Calculated properties

The $\mathrm{Te_{C}}$ defect in monoclinic B$_{4}$C in Cm (Wyckoff 2a site with 6 B neighbours, mean distance 1.74 Å, under the most favourable growth conditions, Δμ_Te = 0 eV and Δμ_C = -0.55 eV relative to the elemental phases) was studied in r2SCAN with HSE06 band edges (remark: not converged with the cell's size; not checked against measurements), where its formation energy with Fermi level at valence band top (charge +1) equals 6.20 eV, its formation energy with Fermi level at valence band top (charge 0) equals 8.35 eV, its formation energy with Fermi level at valence band top (charge -1) equals 11.40 eV, its formation energy with Fermi level at valence band top (charge -2) equals 14.04 eV and its formation energy with Fermi level at valence band top (charge -3) equals 18.22 eV.
The recoil ejection of AlF from the surface of initially clean Al(100) with 3.1 F atoms added per nm² (kick along the outward normal to the group AlF as a whole with ligands that it shared with its neighbours, which has 7 Al-Al and 1 F-Al bonds to the surface and whose Al lies 3.82 Å below the highest atom, 1.27 nm² cell at 0 K) was studied in PBEsol on r2SCAN geometries (remark: the same calculation in r2SCAN missed its lab check on differences between elements' cohesive energies), where its frozen-atom removal energy (to take neutral AlF far away with every atom frozen) equals 4.79 eV.
Within DFT (PBEsol), the band of the antisymmetric C-H stretch of CH3 bonded to Si (6 modes per cell) at the reacting site after the step SiHMe3 → SiMe3* + H* on bare Ir(111) (1.0 nm² cell) (remark: such values missed their lab check in r2SCAN+rVV10; the product may have lower forms) is found to have a harmonic wavenumber (intensity-weighted mean) of 3001 cm-1.
The $\mathrm{Mg_{Si}}$ defect in 3C-SiC in F-43m (3C polytype, charge -1, spin 1/2, about C3v symmetry, nucleus: Si with 4 C at 1.86 to 1.89 Å, 1.86 Å from the atom with the most spin, mean of 3 alike) was studied in hybrid DFT (HSE06) (remark: the isotropic part lacks core polarization), where its isotropic ²⁹Si hyperfine coupling a equals 27.5 MHz and its axial ²⁹Si hyperfine coupling b (A∥ = a + 2b) equals 0.63 MHz.
a short-circuited Ru(0001)/wurtzite Al$_{0.67}$Sc$_{0.33}$N(0001)/Ru(0001) capacitor (8 cation planes thick, ordered alloy with zigzag chains of the rarer cation, hcp Ru strained to fit the film, abrupt single-domain model, with 1/3 N added for each outermost cation at its top interface, polarized toward the top interface, at the interface that the polarization points away from) was studied in r2SCAN+rVV10 (remark: not checked against measurements), where its areal density of contacts from the film's Sc to the electrode's Ru equals 13.3 per nm², its shortest length of contacts from the film's Sc to the electrode's Ru equals 2.69 Å and its mean length of contacts from the film's Sc to the electrode's Ru equals 3.13 Å.
Within r2SCAN + one-dimensional multiphonon theory with HSE06 coupling, the $\mathrm{H_{i}}$-$\mathrm{Ga_{Si}}$ associate in zinc-blende SiGe (ordered alloy, total magnetic moment 1 μB for q = -1 and 0 μB for q = -2, metastable configuration for q = -1) (remark: one charge is never the lowest (negative U); the pair isn't bound at some charges; depends on the cell's size; other routes probably dominate; such values missed their lab check badly, and real capture can be far faster) is found to have a direct multiphonon capture cross-section at 300 K (electron capture at charge -1) of 1.5e-20 cm².
Ce_Sn-doped Zn$_{2}$SnO$_{4}$ (P$_{4122}$) at 12.5% site fraction, 1.5×10²¹ Ce/cm³ (neutral dopants in a periodic supercell, undoped r2SCAN lattice parameters, without SOC) was studied in LAK on r2SCAN geometries (remark: not checked against measurements), where its calculated mean energy of the impurity band in the gap (above the valence band edge) equals 2.29 eV, its calculated bottom of the impurity band in the gap (above the valence band edge) equals 2.29 eV, its calculated top of the impurity band in the gap (above the valence band edge) equals 2.29 eV, its filling of the impurity band in the gap equals 0.0 %, its share on Ce of the impurity band in the gap equals 99 % and its share on Ce's neighbors of the impurity band in the gap equals 0.0 %.
gaseous AuBr (name: gold monobromide) was studied in binary-encounter-Bethe (BEB) theory on G0W0 levels//ωB97X-D3(BJ) (remark: not checked against measurements), where its electron-impact ionization rate coefficient (Maxwellian electrons, kT = 2 eV) equals 4.4e-16 m³/s, its electron-impact ionization rate coefficient (Maxwellian electrons, kT = 3 eV) equals 3.3e-15 m³/s, its electron-impact ionization rate coefficient (Maxwellian electrons, kT = 5 eV) equals 2e-14 m³/s and its electron-impact ionization rate coefficient (Maxwellian electrons, kT = 10 eV) equals 9e-14 m³/s.
Al(CH3CH(CH2)CH3)(acac) adsorbed on Al-terminated NiAl(100) (acac: acetylacetonate) was studied in rev-vdW-DF2, where its shortest bond from adsorbate C to surface Al equals 2.07 Å, its shortest bond from adsorbate O to surface Al equals 1.82 Å, its longest Al-C bond length within the adsorbate equals 2.48 Å, its longest C-C bond length within the adsorbate equals 1.54 Å, its Al-O bond length within the adsorbate equals 1.85 Å and its longest C-O bond length within the adsorbate equals 1.60 Å.
Within HSE06 on r2SCAN+rVV10 geometries, the polar Pca2₁ phase of Hf$_{0.25}$Zr$_{0.75}$O$_{2}$ with 6.25 cat.% Ca and compensating vacancies on 3.12% of O sites (fully relaxed, one Zr$_{23}$Hf$_{7}$Ca$_{2}$O$_{62}$ SQS, uniform shift-across (SA) switching path through Pbcm, O passing through the cation planes) is found to have a calculated band gap (at the transition state) of 4.81 eV.
gaseous Cu(nacnac)(SMe2)⁺ (doublet, cation of: (dimethyl sulfide)(N,N'-dimethyl-2,4-pentanediiminato)copper) was studied in ωB97X-D3(BJ), where its shortest Cu-N distance (center to ligand) equals 1.995 Å, its longest Cu-N distance (center to ligand) equals 2.000 Å, its Cu-S distance equals 2.201 Å, its N-Cu-N angle equals 97 degrees, its smallest N-Cu-S angle equals 130 degrees and its largest N-Cu-S angle equals 132 degrees.
Nb_i in amorphous Hf$_{41}$Si$_{11}$N$_{48}$ (relaxed from the largest voids, site-averaged) was studied in DFT (r2SCAN) (remark: a learned potential made the glass), where its Bader charge of Nb (at the easiest hop's saddle) equals 1.24 e, its Bader volume of Nb (at the easiest hop's saddle) equals 15.6 Å³, its magnetic moment of Nb (at the easiest hop's saddle) equals 0.1 μB and its distance from Nb to its nearest atom (at the easiest hop's saddle) equals 2.13 Å.
Within HSE06 at r2SCAN's lattice, the $\mathrm{Si_{Ga}}$-$\mathrm{C_{O}}$ associate in β-Ga$_{2}$O$_{3}$ (charge 0, at a 3-fold site of O and a 4-fold site of Ga, C1 symmetry, local vibrational mode: the 3rd highest of 4) (remark: its lab check passed, but had no case like this; may lie within the host's longitudinal optical band) is found to have a harmonic wavenumber of 839 cm-1.
Within PBE0-D3(BJ)/SMD//B3LYP-D4, Sc–N bond cleavage in Sc(OH)F(H$_{2}$O)-NHSc(OH)$_{2}$(H$_{2}$O) (a cluster model of ScN) by F⁻ in aqueous solution (3 extra explicit H2O, [etchant] = 1 M, incoming ligand coordinates to the metal first) (remark: this method missed its lab check; includes the metal's uptake of water; the metal may hold too few waters; forms with a further bridge, which can be much lower, were left out) is found to have a Gibbs energy of the reactant complex relative to the separated reactants (25 °C) of -41.1 kJ/mol, a Gibbs energy of the first transition state relative to the separated reactants (Sc-F forms, 25 °C) of -5.7 kJ/mol, a Gibbs energy of the intermediate relative to the separated reactants (with the bond whole and a new group other than water on the metal, 25 °C) of -68.2 kJ/mol, a Gibbs energy of the second transition state relative to the separated reactants (Sc-N breaks and H transfer, 25 °C) of -17.0 kJ/mol and a Gibbs energy of the product complex relative to the separated reactants (25 °C) of -125.0 kJ/mol.
The $\mathrm{Sn_{Sb}}$ defect in monoclinic BiSbTe$_{3}$ in P2/m (ordered alloy) was studied in r2SCAN+rVV10 with HSE06 band edges + a hydrogenic model with r2SCAN's band mass (remark: an unsure finite-size correction; spin-orbit coupling matters here, and is left out; this method missed its lab check), where its transition level above valence band (0/-1) equals 0.00 eV and its transition level below conduction band (0/-1) equals 0.60 eV.
Within PBEsol on HSE06 geometries, the $\mathrm{Na_{Mg}}$-$\mathrm{Na_{Mg}}$ associate in cubic MgO in Fm-3m (charge 0, spin 1, about D2h symmetry, nucleus: Mg with 6 O at 2.07 to 2.20 Å, 4.5 Å from the atom with the most spin, mean of 4 alike) (remark: HSE06, which gave the structure, may spread the hole too far; not a gapped ground state in this method) is found to have a quadrupole coupling eQVzz/h of ²⁵Mg of 2.37 MHz and a net spin on the atom (in its Voronoi cell) of 0.001 electrons.
Ru-site V in amorphous Ru$_{37}$Ta$_{37}$N$_{26}$ (arithmetic mean over sites) was studied in DFT (r2SCAN) (remark: not checked against measurements; a learned potential made the glass; only 2 sites gave a value; sites were chosen for an easy hop of the host's atom), where its barrier to hop into a neighbouring Ru vacancy equals 1.05 eV.
O-site N in amorphous In-Ga mixed oxide ([In]:[Ga] = 1:5) was studied in HISS (remark: a learned potential made the glass; not checked against measurements, and a related check on crystals missed; a single hole may be bound too weakly), where its standard deviation over sites of the effective correlation energy U equals 0.68 eV.
The recoil ejection of HfCl from the surface of m-HfO$_{2}$(-111) surface, modified from bare by replacing O with 2 Cl (0.8 nm⁻²) (HfCl kicked as a unit along the outward surface normal, shared ligands included, bound by 6 Hf-O and 1 Cl-Hf bonds, Hf 2.45 Å below the topmost atom, 1.31 nm² supercell, T = 0 K) was studied in r2SCAN+rVV10 on r2SCAN geometries (remark: not checked against measurements), where its frozen-atom removal energy (to take neutral HfCl far away with every atom frozen) equals 22.20 eV.
Within HSE06 ΔSCF on r2SCAN+rVV10 geometries, a C atom (in C4H10AlO; bonded to H, O and 2 C) of the adsorbed product of the step O-H* + AlMe2(OiPr) → O-AlMe(OiPr)* + CH4 on chlorinated α-Al$_{2}$O$_{3}$(0001) surface holding 5.1 bridging OH and 5.1 terminal Cl per nm² (θ = 0.73 nm⁻²) (remark: not checked against measurements; the product may have lower forms) is found to have a core-level C 1s binding-energy shift (relative to C bonded to H, O and 2 C in gaseous AlMe2(OiPr)) of 1.07 eV.
An N atom (in H3N2; bonded to 2 H and N; accepting an H bond from N, donating an H bond to N) of the adsorbed product of the step NH2* + N2H4 → NHNH2* + NH3 on GaN(10-10) with coadsorbed NH$_{2}$ and H, one on each first-layer Ga and N atom, respectively (θ = 1.01 nm⁻²) was studied in PBEsol ΔSCF on r2SCAN+rVV10 geometries (remark: its lab check passed, but had no case like this; the product may have lower forms), where its core-level N 1s binding energy (from the vacuum level of the adsorbate-free surface, calibrated to one measured line) equals 403.81 eV and its core-level N 1s binding-energy shift (relative to the substrate's own line) equals 2.58 eV.
An ordered monolayer of the carboxylic acid C19H38O2 (R-COOH → RCOO* + H*, R = octadecyl, H* on a surface anion) on bare hexagonal La$_{2}$O$_{3}$(0001) was studied in BEEF-vdW on rev-vdW-DF2 geometries (remark: not checked against measurements; a small difference, which magnifies errors; at one density or more, includes a rearrangement of the surface), where its reaction energy per added molecule (on going from 2.99 to 3.74 per nm², negative if favourable) equals -2.5 eV and its reaction energy per added molecule (on going from 3.74 to 4.99 per nm², negative if favourable) equals 2.2 eV.
the gas-phase dissociative electron attachment e⁻ + ScCp2Br → ScCpBr + Cp⁻ was studied in PBE0-D3(BJ)//ωB97X-D3(BJ) (remark: not checked against measurements), where its thermochemical threshold energy at 0 K equals 2.34 eV.
Within ωB97M-V/C-PCM//B3LYP-D4 with no outer waters, the reaction [MoO$_{3}$(C$_{3}$H$_{2}$O$_{4}$)(H$_{2}$O)]²⁻ + C$_{3}$H$_{4}$O$_{4}$ ⇌ [MoO$_{2}$(C$_{3}$H$_{2}$O$_{4}$)(C$_{3}$H$_{3}$O$_{4}$)(OH)]²⁻ + H$_{2}$O in aqueous solution (ligand, in any protonation state: malonate) (remark: not checked against measurements, and ωB97M-V/SMD's mean absolute error on binding constants is 9.3 log units) is found to have a log10 of the equilibrium constant at 25 °C of 8.6.
Within DFT (r2SCAN), an O atom (bonded to 4 In at 2.06 to 2.33 Å) in In$_{2}$O$_{3}$ (amorphous) (melt-quench model no. 6, without defects) (remark: such values missed their lab check; a learned potential made the glass) is found to have a quadrupole coupling C_Q of ¹⁷O of -2.43 MHz and a field-gradient asymmetry η of 0.47.
the encounter complex of RhCl(PF₃) and PH₃ en route to the oxidative-addition product RhH(PH₂)Cl(PF₃) in the gas phase (spin triplet) was studied in ωB97X-D3(BJ), where its entropy at 298 K and 1 bar relative to the separated reactants equals -124.0 J/(mol K), its total Hirshfeld charge on the first reactant's atoms equals -0.20 e and its net spin population on the first reactant's atoms equals 1.86.
Within DFT (r2SCAN), an O atom (bonded to 3 Zn; to 4 Zn without the defect; 1.91 Å from the defect) at interstitial H (charge +1; as a hydroxyl; nearest metals Zn at 2.4 Å, Zn at 2.4 Å, Zn at 2.6 Å, In at 2.6 Å and In at 2.9 Å) in indium zinc oxide (amorphous, 1 In per 3 Zn) (remark: such values missed their lab check; a learned potential made the glass; the sign means little, as η is near 1) is found to have a quadrupole coupling C_Q of ¹⁷O of 1.34 MHz and a field-gradient asymmetry η of 0.90.
Within rev-vdW-DF2, the band of the torsion of OH bonded to Si (the higher in wavenumber of 2 such; one mode per cell) at the reacting site after the step Hf-O-H* + GaMe3 → Hf-O-GaMe2* + CH4 (earlier: HfCl4 binds at O-H and loses Cl as HCl, then H2O replaces the grafted group's Cl with OH, releasing HCl (three times)) on SiO$_{2}$(101) (α-cristobalite, 4.9 single silanols/nm²) (simulation cell of 1.6 nm²) (remark: such values missed their lab check in r2SCAN+rVV10; the product may have lower forms) is found to have a harmonic wavenumber of 885 cm-1.
Ta(NH)I$_{3}$* → TaNI$_{3}$* + H* on the N-terminated ε-TaN(10-11) surface was studied in harmonic transition-state theory on RPBE//rev-vdW-DF2 (remark: a pose with a barely broken bond is lower; further bonds break past the saddle), where its log10 of the forward rate constant in s⁻¹ (200 °C) equals 1.6, its log10 of the forward rate constant in s⁻¹ (300 °C) equals 3.6 and its log10 of the forward rate constant in s⁻¹ (400 °C) equals 5.0.
Within rev-vdW-DF2, atomic Si adsorbed on Ru/Si-terminated CsCl-type RuSi(110) precovered with 6.2 C per nm² (A = 0.97 nm²) (remark: the surface itself rearranges; may include a further rebuilding of the surface) is found to have a net Bader charge on the adsorbate of 0.15 e, a work function change on adsorption of 0.00 eV and a highest harmonic wavenumber of the adsorbate of 303 cm-1.
The reaction AsH2C(CH3)3(g) + Cl* → AsHC(CH3)3* + HCl(g) (exchange with a surface group; the molecule's H atom bonds to the surface group's Cl atom, and the rest of the molecule stays on the surface) at a surface In atom at the trench's edge on otherwise pristine InAs(001)-(2×4)β2 (co-adsorbed H on an adjacent As, slab supercell with 2.96 nm² surface area per side) was studied in r2SCAN+rVV10, where its zero-point correction to the adsorption energy before reaction equals 0.01 eV and its zero-point correction to the reaction energy (from the separated reactants to the separated products) equals -0.06 eV.
the HCHO* → CH$_{2}$* + O* step on Mo(110) with a PhCH3 precoverage of 1.1 nm⁻² (A = 1.75 nm²) was studied in harmonic transition-state theory on RPBE//rev-vdW-DF2 (remark: any barrier to entering the layer is left out), where its log10 of the reaction probability per collision from the gas (300 °C, if the layer doesn't block it) equals 0.0.